Task: estimate the B2GP-PLYP-D3(BJ)//ωB97X-D3(BJ) result for the gas-phase dissociative ionization e⁻ + Sc(SMe)3 → Sc(SMe)2⁺ + SMe + 2 e⁻ (remark: not checked against measurements).
Answer: minimum energy thermochemically required for the reaction at 0 K 9.86 eV

Task: estimate the B2GP-PLYP-D3(BJ)//ωB97X-D3(BJ) result for the gas-phase dissociative ionization e⁻ + LaPhCl2 → LaCl2⁺ + Ph + 2 e⁻ (remark: not checked against measurements).
Answer: minimum energy thermochemically required for the reaction at 0 K 9.38 eV

Q: What does CCSD(T)//ωB97X-D3(BJ) give for the gas-phase ion-pair formation e⁻ + Mg(OH)(Me-amd) → Mg(OH)⁺ + Me-amd⁻ + e⁻ (Me-amd: N,N'-dimethylacetamidinato) (remark: not checked against measurements)?
A: The minimum energy thermochemically required for the reaction at 0 K is 10.05 eV.

Q: What does PBE0-D3(BJ)//ωB97X-D3(BJ) give for the gas-phase ion-pair formation e⁻ + MnCp(CO)2(PF3) → MnCp(CO)(PF3)⁻ + CO⁺ + e⁻ (remark: not checked against measurements; the double hybrid and the other functionals disagree)?
A: The minimum energy thermochemically required for the reaction at 0 K is 14.59 eV.